[r²SCAN] NaVCl6 (R-3): density = 2.223 g/cm³, mean distance to the nearest neighbour = 2.339 Å, lattice constant c = 6.929 Å, mean distance from the Na site to its 12 nearest neighbours = 3.452 Å